Simulation summary

Crystal  Symmetry  System  Theory  Remark  Result
Lu2AlNbO7  Cm  neutral Lu vacancy, 33-atom cell, from the pure elements  HSE06  -  formation energy 14.0 eV
VPt3Zn2  -  (110) film, about 8 Å thick ({110} on the underlying tetragonal axes)  HSEsol  -  DOS within ~0.2 eV of EF 0.437 states/eV per atom
orthorhombic Zr3SnN  Cmcm  O_N, 1 in every 6 substituted  HSE06  -  DOS within ~0.4 eV of EF 0.382 states/eV per atom
monoclinic Ca2PtGe2  C2/m  Pb_Ge (4-fold site), 1 in every 12 substituted  r²SCAN+SOC  doubtful: it includes the strain energy of another functional's geometry  substitution energy E_sub 0.6 eV
CaCl2-type PtO2  -  neutral Vac_Pt, O-rich environment, 24 atoms per supercell  LDA  doubtful: it includes the strain energy of another functional's geometry  formation energy 1.8 eV
tetragonal Sr2FeO3F  I4mm  -  PBEsol+DMFT  -  largest long-lived d-shell local moment in the paramagnetic state 4.644 Bohr magnetons; largest instantaneous d-electron local moment 4.676 Bohr magnetons
triclinic In3SnBi  P-1  Sb_Sn, 1 in every 6 substituted  r2SCAN  -  DOS within ~0.4 eV of EF 0.356 states/eV per atom
cubic TaRh7  Fm-3m  Ir_Rh (next to 12 Rh), 1 in every 28 substituted  PBEsol  -  substitution energy E_sub -0.1 eV
tetragonal YIrPtSi2  P4/nmm  (100) face, 4.1 Å slab  r²SCAN+D3(BJ)-ATM  -  DOS within ~0.2 eV of EF 0.742 states/eV per atom
PtTe5  -  (100) film, about 10 Å thick, with Se for the outermost Te  HSE12s+SOC  -  vacuum work function 5.6 eV
LaAg8Cu4  C2/m  Au substituting for Ag (14-fold site), 1 in 16  r2SCAN  -  DOS within ~0.4 eV of EF 0.339 states/eV per atom
orthorhombic MgCuO2  Cmme  neutral Vac_O (6-fold site), periodic cell with 32 atoms  r2SCAN  -  mean outward displacement of first-shell atoms from the defect site 0.026 Å; greatest distance moved by any host atom 0.125 Å
monoclinic LaAlGeO5  C2/c  neutral Vac_O (next to 1 Ge), pure-element reservoirs, 48-atom supercell  LDA  doubtful: it includes the strain energy of another functional's geometry  formation energy 4.1 eV
rhombohedral Cd4ZnS5  R3m  -  PBEsol  -  electron effective mass 0.12 m0
orthorhombic SrCuO2  -  S_O (3-fold site), 1 in every 16 substituted  BLYP  doubtful: it includes the strain energy of another functional's geometry  substitution energy E_sub 2.5 eV
monoclinic RhAg2F8  C2/m  (100) face, 14.5 Å slab  HSE06  -  vacuum work function 7.7 eV
NaAsS2  C2/c  (001) surface, 8.2 Å film  HSE12  -  ionisation energy 5.6 eV
triclinic ZrTaSi2C4  P1  -  r2SCAN  -  calculated density 6.339 g/cm3; average nearest-neighbor distance ⟨dNN⟩ 1.947 Å; lattice parameter a 5.959 Å; lattice parameter b 5.972 Å; cell parameter along the c axis 6.589 Å; mean Ta–neighbor distance (5 nearest neighbors) 2.189 Å
Y2Sc2BBr5  C2/m  Cl substituting for Br (next to 3 Sc and 1 Y), 1 in 15  PET-OMAD-S (machine-learned potential)  -  substitution energy E_sub -0.4 eV
BaY3Ru  -  (001) film, about 13 Å thick (on the ordered crystal's own axes), with La for the outermost Ba  PBEsol  -  average nearest-neighbor distance ⟨dNN⟩ 2.884 Å; vertical height h between the lowest and highest atoms 10.84 Å; dNN between a substituted site and the rest of the film 3.616 Å
monoclinic Hg6SeSTe4  Cm  -  PBEsol  -  E_mix (ref. Hg3SeTe2 and Hg3STe2, both Cm) 0.417 meV/atom
tetragonal PdCuAsO  P4/nmm  (100) face, 3.9 Å slab  PBEsol  doubtful  DOS within ~0.2 eV of EF 0.385 states/eV per atom
tetragonal SrPtGa3  I4mm  -  HISS  -  DOS within ~0.4 eV of EF 0.343 states/eV per atom
tetragonal Cu3In  I4/mmm  (100) face, 3.8 Å slab  BEEF-vdW  -  calculated electronic band gap 0.0 eV